Calculated properties

a-Al2O3 (7.2 OH/nm²), reaction [CH3O3S]* + Mo(CO)6 → [CH3O3S]Mo(CO)5* + CO at a full inhibitor layer of methanesulfonic acid (bound by MeSO3H + OH* → CH3SO3* + H2O; 3.6 per nm²), 1.11 nm² supercell, gas pressure 10 Pa by transition-state theory on r²SCAN+rVV10 (remark: not checked against measurements; one patch of a glass that a learned potential made; the slab has a lower form; with estimated vibrations) => Arrhenius activation energy of the reaction from the adsorbed state at 250 °C 1.43 eV, log10 of the frequency factor for reaction of the adsorbed molecule in s⁻¹ at 250 °C 13.5, lg(k/s⁻¹) for the reaction starting from the adsorbed state, 250 °C -0.2, decadic logarithm of the reverse reaction rate constant, k in s⁻¹, at 250 °C 8.0, activation energy from the local Arrhenius slope for gaseous product desorption at 250 °C 0.16 eV, lg(A/s⁻¹), desorption of the gaseous product, T = 250 °C 14.5
gas-phase reaction Ir(Me-amd)(cod) → Ir(Me-amd) + cod, Me-amd: N,N'-dimethylacetamidinato, cod: 1,5-cyclooctadiene by a collision-limit estimate on r²SCAN-D4//PBE0-D3(BJ) (remark: not checked against measurements) => log10 of the upper-bound first-order rate constant (s⁻¹) in the high-pressure limit at 200 °C -33.3, log10 of the upper-bound first-order rate constant (s⁻¹) in the high-pressure limit at 300 °C -23.8, log10 of the upper-bound first-order rate constant (s⁻¹) in the high-pressure limit at 400 °C -17.2
single ruthenium adatom on Cu(111) whose surface layer is a quarter Ni by r²SCAN+rVV10 (remark: not checked against measurements; the added element's arrangement is assumed) => hopping diffusion barrier E_hop along the lowest-barrier direction 0.577 eV
monoclinic yttrium aluminum nitride YAl3N4 (Cm, No. 8), Fe incorporated on the Al sublattice, ordered alloy, lattice site 2a, coordination shell N ×4 at avg. 1.96 Å, best-case growth for forming this defect, Δμ(Fe) = 0 eV, Δμ(Al) = -2.23 eV w.r.t. the pure elements by r²SCAN with HSE06 band edges (remark: the host itself is unstable; the chemical potentials are unsure; not checked against measurements) => formation energy (EF = Eg/2) 0.70 eV